Computed values

crystal & symmetry & system & method & remark & result \\
\hline
o-hafnium dioxide & Pca2$_1$ & F–N complex (F$_\text{O}$–N$_\text{O}$), charge-state-specific ground-state geometry & DD-r2SCAN & the supercell may bias an open shell's anisotropy; not checked against measurements & rate of change of the formation energy with equibiaxial tensile strain in (001), charge +1, Fermi level at the top of the valence band -35 meV/%; slope of defect formation energy vs. tensile strain, uniaxial stress along [100], charge +1, Fermi level at the valence band edge -27 meV/% \\
amorphous Y2O3 on amorphous SiO2 & - & Y atom (bonded to 7 O at 2.25 to 2.64 Å; 2.8 Å into the amorphous Y2O3 from the interface) in a stack & HSE06 hybrid DFT & one small model of the interface & IAO-derived net atomic charge q(Y) in the ground state 1.25 e \\
the gas-phase dissociative ionization e⁻ + InH3(PH3) → InH2(PH3) + H⁺ + 2 e⁻ & - & - & PBE0-D3(BJ)//ωB97X-D3(BJ) & not checked against measurements & thermochemical threshold at 0 K 16.60 eV \\
bare Si$_{0.5}$Ge$_{0.5}$(100) in the p(2×2) buckled-dimer reconstruction & - & reaction SiH4 → SiH3* + H*, 1.22 nm² surface unit cell, gas-phase pressure of 10 Pa & transition-state theory on optB88-vdW//r2SCAN+rVV10 & r2SCAN+rVV10 missed its lab check on sticking probabilities; a lower path may exist; one random arrangement of the alloy & activation energy for reaction out of the adsorbed state from the Arrhenius equation at 250 °C 0.50 eV; log10[k(250 °C)/s⁻¹] for the adsorbed precursor state reacting 7.3; log10(k$_{rev}$/s⁻¹) at 250 °C -4.4; log10 of the reactive uptake coefficient at 250 °C -4.7 \\